DD-PBE0 on HSE06 geometries run on MgO (magnesium oxide) (Fm-3m), nitrogen dopant on an oxygen site, charge +2, spin 1/2, about C2v symmetry, nucleus: Mg with 6 O at 2.04 to 2.29 Å, 3.06 Å from the atom with the most spin, mean of 2 alike (remark: this charge is never the stable one; the isotropic part lacks core polarization) finished: isotropic ²⁵Mg hyperfine coupling a = -1.46 MHz, axial ²⁵Mg hyperfine coupling b (A∥ = a + 2b) = -0.31 MHz